Calculated properties

We ran r2SCAN+rVV10 on BuOH adsorbed on Ru(0001), with a full layer of H in fcc hollows (coverage 0.99 per nm², intact) and found that its deformation energy of the surface is 0.01 eV, its deformation energy of the adsorbate is 0.02 eV, its interaction energy of the deformed adsorbate and surface is -0.58 eV and its nonlocal dispersion term of the adsorption energy is -0.40 eV.
We ran r2SCAN on HSE06 geometries on Re incorporated on the Ga sublattice in IGZO (No. 10) (Ga and Zn ordered in rows, charge +3, spin 1/2, about Cs symmetry, nucleus: Re with 5 O at 1.79 to 2.08 Å, part of the defect and with the most spin) (remark: transition-metal guests' couplings missed their lab check; the orbital term is left out, and may be large) and found that its axial ¹⁸⁷Re hyperfine coupling b (A∥ = a + 2b) is -201 MHz.
We ran harmonic transition-state theory on r2SCAN+rVV10//rev-vdW-DF2 on the elementary step cyclo[CH$_2$CH$_2$CH$_2$CH$_2$CH]* → cyclo[CH$_2$CH$_2$CH$_2$CHCH]* + H* on the Al/Ir-terminated IrAl(110) surface (remark: the same calculation in rev-vdW-DF2 missed its lab check on barriers) and found that its log10 of the forward rate constant in s⁻¹ (200 °C) is 9.3, its log10 of the forward rate constant in s⁻¹ (300 °C) is 9.8, its log10 of the forward rate constant in s⁻¹ (400 °C) is 10.2 and its log10 of the backward rate constant in s⁻¹ (300 °C, per site at unit coverages) is 0.7.
We ran r2SCAN+rVV10//rev-vdW-DF2 on cleavage of fluorine from surface-bound SiClF, with SiCl and F both staying adsorbed, on Mo$_5$Si$_3$(110) terminated by silicon (remark: not checked against measurements) and found that its reaction energy (each species adsorbed separately) is 0.38 eV.